Computed values

Compound & Symmetry & Functional & Occupation n_3d per Ti atom & Centre of gravity of the occupied Ti 3d states with respect to the top of the valence band [eV] & Occupation n_2p per O atom & Centre of gravity of the occupied O 2p states with respect to the top of the valence band [eV] \\
\hline
calcium magnesium titanium oxide CaMg$_{30}$TiO$_{32}$ & #123 & r2SCAN+U & 2.7 & -1.80 & 5.5 & -5.78 \\